CaAl2ZrO6 (R3)
functional: MACE-MPA-0+D3(BJ) (machine-learned potential)
remark: without LO-TO splitting
maximum zone-center phonon frequency (no LO-TO splitting): 746 cm⁻¹

Cr3N (P6322), -4.5% (0001) biaxial strain, out-of-plane dimension fixed
functional: GGA-PBEsol
remark: without LO-TO splitting
maximum zone-center phonon frequency (no LO-TO splitting): 821 cm⁻¹

Ga4PAs2Sb (Pmm2)
functional: r²SCAN
remark: without LO-TO splitting
maximum zone-center phonon frequency (no LO-TO splitting): 354 cm⁻¹

K2Cd2SSe2 (C2/m)
functional: PET-OMAD-S (machine-learned potential)
remark: without LO-TO splitting
maximum zone-center phonon frequency (no LO-TO splitting): 335 cm⁻¹